Crystal	System	Functional	Remark	Core-level Co 2p3/2 binding-energy shift (relative to the substrate's own line) [eV]
uncovered (0001) face of cobalt	surface Co atom (bonded to H and 9 Co; level with the adsorbate-free surface's top heavy atom; one of 3 alike) beside the adsorbed product of the step aniline → NHPh* + H* (aniline dissociates at a bond to H), coverage 1.19 × 10¹⁴ cm⁻²	RPBE ΔSCF on r2SCAN+rVV10 geometries	its lab check passed, but had no case like this; the product may have lower forms; about the mean of a spin-split line	-0.12